First-principles data

- Cu₁₀SrO₆ in P2₁/c: r2SCAN+U total magnetic moment per atom 0.00 μB/atom